First-principles data

PBEsol run on orthorhombic Cu2 La2 O5 (Pbam), Be_Cu center, substitution level 1/8 finished: substitution energy = -3.27 eV
LDA run on MgCd2Zn3O6 (Pm), Cu substituting for Cd (site 1 of 2), 1 in 4 (remark: doubtful: it includes the strain energy of another functional's geometry) finished: substitution energy = 1.35 eV
HSE06 run on orthorhombic Al1 Cu1 Pt2 (Pmmm), Li_Cu center, substitution level 1/8 finished: substitution energy = -0.84 eV
PET-MAD-S 1.6 (machine-learned potential) run on chalcopyrite CdGeAs₂, Pb_Cd center, substitution level 1/8 finished: substitution energy = 1.30 eV
r2SCAN run on orthorhombic Ge3 O8 Ti1 (Pmmm), Sb_Ge center (site 2 of 3), substitution level 1/9 (remark: doubtful) finished: substitution energy = 1.87 eV
r²SCAN+SOC run on CuAu-ordered CuInS2 (P-4m2), Na substituting for In, 1 in 8 finished: substitution energy = 0.43 eV
PBEsol run on rhombohedral ordered CoGe₀.₆₂₅Si₀.₃₇₅ (R3), Pd_Co center (site 4 of 4), substitution level 1/16 finished: substitution energy = 0.34 eV
MACE-MPA-0 (machine-learned potential) run on cubic Fe3 Ge1 (Pm3̄m), Sc_Fe center, substitution level 1/24 finished: substitution energy = -0.25 eV
MS0 run on β-Al₂TiO₅, W_Ti center, substitution level 1/6 (remark: doubtful: it includes the strain energy of another functional's geometry) finished: substitution energy = 5.88 eV
TM run on hcp Co (P63/mmc), Hf substituting for Co, 1 in 36 (remark: doubtful: it includes the strain energy of another functional's geometry) finished: substitution energy = 0.19 eV
optPBE-vdW run on kagome-staircase Ni₃V₂O₈, Ga_V center, substitution level 1/4 (remark: doubtful: it includes the strain energy of another functional's geometry) finished: substitution energy = 3.99 eV
mBEEF run on LaNiBi (P63/mmc), In substituting for Bi, 1 in 12 (remark: doubtful: it includes the strain energy of another functional's geometry) finished: substitution energy = 1.07 eV
MACE-MPA-0 (machine-learned potential) run on cubic La1 Rh1 Si1 (P2₁3), Sn_Si center, substitution level 1/8 finished: substitution energy = 0.87 eV
mBEEF run on cubic P3 Ti4 (I4̄3d), As_P center, substitution level 1/12 finished: substitution energy = 0.56 eV
rev-vdW-DF2 run on SrCa3Zn2 (P4mm), Au substituting for Zn (next to 4 Ca and 4 Sr), 1 in 8 (remark: doubtful: it includes the strain energy of another functional's geometry) finished: substitution energy = -1.10 eV
PBEsol run on cubic Sn1 Ti3 (Pm3̄m), As_Sn center, substitution level 1/8 finished: substitution energy = -0.74 eV